First-principles data

ωB97M-V/SMD//B3LYP-D4 gives the rupture of the Si–O bond of Si(SiH₃)₃-OH, a molecular model of silicon, by HF in aqueous medium (1 M etchant, 3 more waters treated explicitly, associative channel) (remark: this method missed its lab check) a relative electronic energy of the pre-reactive complex (separated reactants set to zero) of -32.0 kJ/mol, an electronic energy of the first saddle point (Si–F bond making with 2 H transfers) relative to the separated-reactant asymptote of 8.9 kJ/mol, a ΔE_elec of the intermediate (adduct) vs. separated reactants of 4.0 kJ/mol, an electronic energy change from the separated reactants to the second transition state, in which the Si–O bond is cleaved and 2 H transfers take place of 4.6 kJ/mol and an electronic energy of the product complex relative to the isolated reactants of -50.9 kJ/mol. ωB97M-V/SMD//B3LYP-D4 predicts that the aqueous cleavage of the Ga-P bond of Ga(OH)2(H2O)-PH2 (a cluster model of GaP) by acid hydrolysis with H3O⁺ (4 further explicit waters, etchant at 1 mol/L, hydrolysis) (remark: this method missed its lab check; includes the metal's uptake of water; the metal may hold too few waters) has a relative electronic energy of the pre-reactive complex (separated reactants set to zero) of -96.1 kJ/mol, an electronic energy of the first transition state relative to the separated reactants (H transfer) of -16.1 kJ/mol, an electronic energy of the intermediate relative to the separated reactants (with the bond whole and no new group other than water on the metal) of -57.3 kJ/mol, an Eel(TS2, Ga–P cleavage) − Eel(separated reactants) of -66.7 kJ/mol and an electronic energy of the product complex relative to the isolated reactants of -71.2 kJ/mol. ωB97M-V/SMD//B3LYP-D4 predicts that the cleavage of the In–O bond by aqueous OH⁻ in the In(OH)F(H₂O)-OIn(OH)₂(H₂O) cluster model of In₂O₃ (with 3 extra water molecules treated explicitly, 1 mol L⁻¹ etchant, via hydrolysis) (remark: this method missed its lab check; includes the metal's uptake of water; the metal may hold too few waters; forms with a further bridge, which can be much lower, were left out) has a relative electronic energy of the pre-reactive complex (separated reactants set to zero) of -169.2 kJ/mol, a transition-state electronic energy for In–O bond cleavage relative to separated reactants of -136.7 kJ/mol and an electronic energy of the product complex relative to the isolated reactants of -139.7 kJ/mol. ωB97M-V/SMD//B3LYP-D4 gives the silicon nitride wet-etch step in which water, aided by NH₃, cleaves the Si-N bond of the model cluster Si(OH)₃-NH₂ in aqueous solution (1 M etchant, 3 more waters treated explicitly, associative channel) (remark: this method missed its lab check) a relative electronic energy of the pre-reactive complex (separated reactants set to zero) of -49.3 kJ/mol, an electronic energy of TS1 (Si–O bond formation and H transfer) relative to the separated reactants of -16.0 kJ/mol, a relative electronic energy of the first intermediate (adduct, separated reactants = 0) of -55.7 kJ/mol, an electronic energy of the second transition state (hydrogen transfer) with respect to the isolated reactants of -55.9 kJ/mol, a ΔEel(separated reactants → adduct IM2) of -80.6 kJ/mol and a third-step (Si–N bond scission) transition-state electronic energy relative to the reactants at infinite separation of -55.0 kJ/mol. ωB97M-V/SMD//B3LYP-D4 predicts that the reaction Si(SiH₃)₂(OH)-SiH₃ + HF₂⁻ (Si-Si cleavage, aqueous, Si cluster model) (1 M etchant, 4 more waters treated explicitly, associative channel) (remark: this method missed its lab check) has a relative electronic energy of the pre-reactive complex (separated reactants set to zero) of -40.7 kJ/mol, an electronic energy of the first saddle point (Si–F bond making with 2 H transfers) relative to the separated-reactant asymptote of -3.7 kJ/mol, a relative electronic energy of the first intermediate (adduct, separated reactants = 0) of -16.7 kJ/mol, an electronic energy of IM2 (bond cleaved, new group attached to the centre) with respect to the isolated reactants of 12.2 kJ/mol, an electronic energy of TS3 (2 H transfers) relative to the separated reactants of 22.9 kJ/mol and an electronic energy of the product complex relative to the isolated reactants of -149.3 kJ/mol. ωB97M-V/SMD//B3LYP-D4 predicts that the breaking of the boron–oxygen bond of B(OH)₂–OSi(OH)₃, a molecular model of borosilicate glass, by the F⁻ anion in water (1 M etchant, 3 more waters treated explicitly, associative channel) (remark: this method missed its lab check) has a relative electronic energy of the pre-reactive complex (separated reactants set to zero) of -68.6 kJ/mol, an Eel(TS1, B-F formation) − Eel(separated reactants) of -48.6 kJ/mol, a ΔE_elec of the intermediate (adduct) vs. separated reactants of -80.0 kJ/mol, an Eel(TS2, B–O cleavage) − Eel(separated reactants) of -10.7 kJ/mol and an electronic energy of the product complex relative to the isolated reactants of -74.0 kJ/mol. ωB97M-V/SMD//B3LYP-D4 predicts that the Si–O bond-breaking reaction between HF and the borosilicate glass model anion Si(OH)₃-OB(OH)₃⁻ under aqueous conditions (1 M etchant, 3 more waters treated explicitly, associative channel) (remark: this method missed its lab check) has a relative electronic energy of the pre-reactive complex (separated reactants set to zero) of -72.5 kJ/mol, an electronic energy of TS1 (Si–F bond formation and H transfer) relative to the separated reactants of -7.2 kJ/mol, a ΔE_elec of the intermediate (adduct) vs. separated reactants of -66.1 kJ/mol, an Eel(TS2, Si–O cleavage) − Eel(separated reactants) of -57.5 kJ/mol and an electronic energy of the product complex relative to the isolated reactants of -69.5 kJ/mol. ωB97M-V/SMD//B3LYP-D4 gives the aqueous cleavage of the Si-N bond of SiH3-NHSiH3 (a cluster model of hydrogen-rich nitride or polysilazane) by F⁻ (3 further explicit waters, etchant at 1 mol/L, associative path) (remark: this method missed its lab check) a relative electronic energy of the pre-reactive complex (separated reactants set to zero) of -27.6 kJ/mol, an Eel(TS1, Si-F formation) − Eel(separated reactants) of -29.8 kJ/mol, a relative electronic energy of the first intermediate (adduct, separated reactants = 0) of -33.4 kJ/mol, an electronic energy of the second transition state (hydrogen transfer) with respect to the isolated reactants of 4.3 kJ/mol, a ΔEel(separated reactants → adduct IM2) of -6.1 kJ/mol and an electronic energy of the product complex relative to the isolated reactants of -56.3 kJ/mol. ωB97M-V/SMD//B3LYP-D4 predicts that the aqueous cleavage of the P-O bond of [PH(O)2-OCH2CH3]⁻ by acid hydrolysis with H3O⁺ (3 further explicit waters, etchant at 1 mol/L, direct path with no adduct) (remark: this method missed its lab check) has a relative electronic energy of the pre-reactive complex (separated reactants set to zero) of -67.8 kJ/mol, an electronic energy of the transition state relative to the separated reactants (P-O forms, P-O breaks and 2 H transfers) of 35.1 kJ/mol and an electronic energy of the product complex relative to the isolated reactants of -75.6 kJ/mol. ωB97M-V/SMD//B3LYP-D4 gives GeH₂(SiH₃)-H + HF (Ge-H cleavage in water, SiGe cluster model) (3 additional explicit water molecules, 1 M etchant, direct pathway without adduct formation) (remark: this method missed its lab check) a relative electronic energy of the pre-reactive complex (separated reactants set to zero) of -16.4 kJ/mol, an electronic energy of the transition state relative to the separated reactants (Ge-F forms, Ge-H breaks and 4 H transfers) of 101.6 kJ/mol and an electronic energy of the product complex relative to the isolated reactants of -7.0 kJ/mol. ωB97M-V/SMD//B3LYP-D4 predicts that the oxidation of the Si–Sn bond in the SiGeSn cluster model SiH₂(OH)-SnH₃ by HO₂⁻ in water (microsolvated by 3 additional H2O, c(etchant) = 1 mol/L, oxidation in multiple steps) (remark: this method missed its lab check) has a relative electronic energy of the pre-reactive complex (separated reactants set to zero) of -67.9 kJ/mol, an Eel(TS1, Si-O formation) − Eel(separated reactants) of -44.7 kJ/mol, a relative electronic energy of the first intermediate (adduct, separated reactants = 0) of -71.3 kJ/mol, an Eel(TS2, Si–Sn cleavage) − Eel(separated reactants) of -59.4 kJ/mol, an electronic energy of IM2 (bond cleaved, new group attached to the centre) with respect to the isolated reactants of -111.1 kJ/mol and an electronic energy of the third transition state relative to the separated reactants (Sn-O forms and O-O breaks) of -67.7 kJ/mol. ωB97M-V/SMD//B3LYP-D4 gives the Si(OH)F₂-SiH₃ + CH3CO3H reaction (aqueous Si-Si oxidation, cluster model of Si) (microsolvated by 3 additional H2O, c(etchant) = 1 mol/L, oxidation in multiple steps) (remark: this method missed its lab check) a relative electronic energy of the pre-reactive complex (separated reactants set to zero) of -37.7 kJ/mol, an electronic energy of TS1 (Si–O bond formation and H transfer) relative to the separated reactants of -15.2 kJ/mol, a ΔE_elec of the intermediate (adduct) vs. separated reactants of -31.4 kJ/mol, an electronic energy of the second transition state relative to the separated reactants (Si-O forms, Si-Si breaks and O-O breaks) of -5.7 kJ/mol and an electronic energy of the product complex relative to the isolated reactants of -596.4 kJ/mol. ωB97M-V/SMD//B3LYP-D4 gives the aqueous cleavage of the Ge-Ge bond of GeH2(GeH3)-GeH3 (a cluster model of germanium) by F⁻ with NH4⁺ (with 3 extra waters treated explicitly, 1 mol L⁻¹ preassembled etchant, direct pathway involving no adduct) (remark: this method missed its lab check) a relative electronic energy of the pre-reactive complex (separated reactants set to zero) of -29.7 kJ/mol, an electronic energy of the first intermediate relative to the separated reactants (with the bond broken and a new group on the center) of 82.8 kJ/mol, an electronic energy of IM2 (bond cleaved, new group attached to the centre) with respect to the isolated reactants of 82.8 kJ/mol, an electronic energy ΔE of the third TS (transfer of H) measured from the isolated reactants of 111.4 kJ/mol and an electronic energy of the product complex relative to the isolated reactants of 15.8 kJ/mol. ωB97M-V/SMD//B3LYP-D4 gives F⁻-induced Si–Si bond scission in the silicon model cluster Si(SiH₃)₂(OH)–SiH₃ in water (1 M etchant, 4 more waters treated explicitly, associative channel) (remark: this method missed its lab check) a relative electronic energy of the pre-reactive complex (separated reactants set to zero) of -46.8 kJ/mol, an Eel(TS1, Si-F formation) − Eel(separated reactants) of -22.3 kJ/mol, a ΔE_elec of the intermediate (adduct) vs. separated reactants of -28.4 kJ/mol, an electronic energy of the second transition state relative to the separated reactants (Si-Si breaks and H transfer) of 13.9 kJ/mol and an electronic energy of the product complex relative to the isolated reactants of -113.1 kJ/mol. ωB97M-V/SMD//B3LYP-D4 gives H₃O⁺-assisted hydrolysis of Ga(OH)₂(H₂O)–AsH₂ (a cluster mimicking GaAs) at the Ga–As bond in water (1 further explicit water, etchant at 1 mol/L, hydrolysis) (remark: this method missed its lab check; includes the metal's uptake of water; the metal may hold too few waters; with so few waters the separated reactants lie too high, so the etchant seems too reactive) a relative electronic energy of the pre-reactive complex (separated reactants set to zero) of -92.8 kJ/mol, an electronic energy of the first transition state relative to the separated reactants (H transfer) of -2.1 kJ/mol, an electronic energy of the intermediate relative to the separated reactants (with the bond whole and no new group other than water on the metal) of -58.4 kJ/mol and an electronic energy of the product complex relative to the isolated reactants of -52.0 kJ/mol. ωB97M-V/SMD//B3LYP-D4 predicts that the reaction SiH₂(OH)-SiH₂F + OH⁻ (Si-Si cleavage, aqueous, Si cluster model) (1 M etchant, 3 more waters treated explicitly, associative channel) (remark: this method missed its lab check) has a relative electronic energy of the pre-reactive complex (separated reactants set to zero) of -80.0 kJ/mol, an electronic energy of TS1 (Si–O bond formation and H transfer) relative to the separated reactants of -40.5 kJ/mol, a relative electronic energy of the first intermediate (adduct, separated reactants = 0) of -85.3 kJ/mol, a relative electronic energy of TS2 (Si–Si scission, separated reactants = 0) of -64.6 kJ/mol, an electronic energy of IM2 (bond cleaved, new group attached to the centre) with respect to the isolated reactants of -88.5 kJ/mol and an electronic energy ΔE of the third TS (transfer of H) measured from the isolated reactants of -75.6 kJ/mol. ωB97M-V/SMD//B3LYP-D4 gives the aqueous cleavage of the Si-O bond of Si(CH3)3-OSi(OH)3 (a cluster model of a silylated oxide or low-k film) by HF with HCl (with 3 extra waters treated explicitly, 1 mol L⁻¹ preassembled etchant, direct pathway involving no adduct) (remark: this method missed its lab check) a relative electronic energy of the pre-reactive complex (separated reactants set to zero) of -61.5 kJ/mol, an electronic energy of the transition state relative to the separated reactants (Si-F forms, Si-O breaks and 2 H transfers) of 19.1 kJ/mol and an electronic energy of the product complex relative to the isolated reactants of -68.7 kJ/mol. ωB97M-V/SMD//B3LYP-D4 predicts that the aqueous-phase reaction of HF and CH3COOH with the silicon cluster model Si(SiH₃)₂(OH)-SiH₃ that breaks the Si–Si bond (3 additional explicit water molecules, 1 M preassociated etchant, associative pathway) (remark: this method missed its lab check) has a relative electronic energy of the pre-reactive complex (separated reactants set to zero) of -35.2 kJ/mol, an Eel(TS1, Si-F formation) − Eel(separated reactants) of 2.4 kJ/mol, a ΔE_elec of the intermediate (adduct) vs. separated reactants of -11.3 kJ/mol, an electronic energy of the second transition state relative to the separated reactants (Si-Si breaks and H transfer) of 27.9 kJ/mol and an electronic energy of the product complex relative to the isolated reactants of -141.3 kJ/mol. ωB97M-V/SMD//B3LYP-D4 predicts that the NH₃-promoted aqueous-phase hydrolysis of the Ge-Si linkage in the GeH₂(SiH₃)-SiH₃ cluster representing SiGe (3 additional explicit water molecules, 1 M etchant, direct pathway without adduct formation) (remark: this method missed its lab check) has a relative electronic energy of the pre-reactive complex (separated reactants set to zero) of -24.1 kJ/mol, a ΔEel(INT, bond cleaved, new group on the central atom) vs. separated reactants of 90.8 kJ/mol, an electronic energy of the second transition state (hydrogen transfer) with respect to the isolated reactants of 112.2 kJ/mol and an electronic energy of the product complex relative to the isolated reactants of -11.8 kJ/mol. ωB97M-V/SMD//B3LYP-D4 predicts that the splitting of Ge(SiH₃)₂(OH)-GeH₃ (a cluster standing in for SiGe) at its Ge-Ge bond by HF in water (3 additional explicit water molecules, 1 M etchant, direct pathway without adduct formation) (remark: this method missed its lab check) has a relative electronic energy of the pre-reactive complex (separated reactants set to zero) of -37.0 kJ/mol, an electronic energy of the transition state relative to the separated reactants (Ge-F forms, Ge-Ge breaks and 4 H transfers) of 88.8 kJ/mol and an electronic energy of the product complex relative to the isolated reactants of -41.2 kJ/mol. ωB97M-V/SMD//B3LYP-D4 predicts that the aqueous cleavage of the Si-Si bond of Si(SiH3)(CH3)(OH)-SiH3 (a cluster model of silicon with carbon) by F⁻ (1 M etchant, 3 more waters treated explicitly, associative channel) (remark: this method missed its lab check) has a relative electronic energy of the pre-reactive complex (separated reactants set to zero) of -43.7 kJ/mol, an Eel(TS1, Si-F formation) − Eel(separated reactants) of -16.3 kJ/mol, a relative electronic energy of the first intermediate (adduct, separated reactants = 0) of -23.1 kJ/mol, a relative electronic energy of TS2 (Si–Si scission, separated reactants = 0) of -4.2 kJ/mol, an electronic energy of IM2 (bond cleaved, new group attached to the centre) with respect to the isolated reactants of -20.4 kJ/mol and an electronic energy ΔE of the third TS (transfer of H) measured from the isolated reactants of -10.0 kJ/mol. ωB97M-V/SMD//B3LYP-D4 gives the aqueous oxidation of the Si-Si bond of SiH-Si across the dimer of a nine-atom cage cut from Si(100) and capped with H (a cluster model of silicon) by peracetic acid (extra explicit H2O: 3, etchant: 1 mol/L, mechanism: one-step oxidation) (remark: this method missed its lab check) a relative electronic energy of the pre-reactive complex (separated reactants set to zero) of -33.4 kJ/mol, an electronic energy of the transition state relative to the separated reactants (2 Si-O bonds form, Si-Si breaks, O-O breaks and 4 H transfers) of 57.0 kJ/mol and an electronic energy of the product complex relative to the isolated reactants of -516.2 kJ/mol. ωB97M-V/SMD//B3LYP-D4 gives hydrolytic Si–O scission aided by HF(aq) in the Si(CH₃)(OH)₂-OSiH₃ cluster representing a low-k SiCOH dielectric (3 additional explicit water molecules, 1 M etchant, direct pathway without adduct formation) (remark: this method missed its lab check) a relative electronic energy of the pre-reactive complex (separated reactants set to zero) of -41.8 kJ/mol, an electronic energy of the transition state relative to the separated reactants (Si-O forms, Si-O breaks and 5 H transfers) of 31.5 kJ/mol and an electronic energy of the product complex relative to the isolated reactants of -27.5 kJ/mol. ωB97M-V/SMD//B3LYP-D4 predicts that the aqueous oxidation of the Ge-H bond of GeH(GeH3)2-H (a cluster model of germanium) by H2O2 with H3O⁺ (one-step oxidation mechanism, with 3 additional explicit waters, etchant as a preformed complex at 1 M) (remark: this method missed its lab check) has a relative electronic energy of the pre-reactive complex (separated reactants set to zero) of -26.2 kJ/mol, an electronic energy of the transition state relative to the separated reactants (Ge-O forms, H-O forms, Ge-H breaks, O-O breaks and H transfer) of 79.5 kJ/mol and an electronic energy of the product complex relative to the isolated reactants of -413.0 kJ/mol.